Simulation summary

We ran r²SCAN on Li2Al2TeSe3 (#5) and found that its mean electron mass is 0.37 m_e.

When AsFCl2 (#8) (P = 1.5 GPa) is calculated with rVV10, the longest distance from Cl to its first shell of neighbours is 2.259 Å and the change in volume is -9.115 %.

When Sn3CSi (#160) is calculated with SevenNet-l3i5 (machine-learned potential), the volume is 23.3 Å³/atom.

We ran M06-HF on ordered SnP0.5As0.5 (#160) and found that its computed smallest direct gap is 5.956 eV.

When PdAu (#164) is calculated with HSE06, the volume is 16.3 Å³/atom.

We ran PBEsol on ZnSm2Y (P4mm) (remark: without LO-TO splitting) and found that its top optical phonon is 145 cm-1.

We ran PET-OMAD-S (machine-learned potential) on CaIrAu (#74) and found that its lowest optical phonon at the zone centre (negative if imaginary) is 59.90 cm⁻¹.

When Ba2CaSr3F6 (C2/m) is calculated with PBEsol, the volume is 25.4 Å³/atom.